DFT results

crystal  space group  case  observed  functional  calculated energy gap [eV]
Ta2O5  C2/m  started as C2  Ta2O5 (phase not stated): band gap 4.0 eV  HSE06@PBE  4.99
Ga₂AlPAs₂  C2, No. 5  +1.5% biaxial strain in the (001) plane  -  HSE06@PBE  1.87
CuSnO₂  I4mm, No. 107  -  -  PBE+D3(BJ)  0.00
Cs₂KSbI₆  Fm-3m, No. 225  -  -  HSE06@PBE  2.97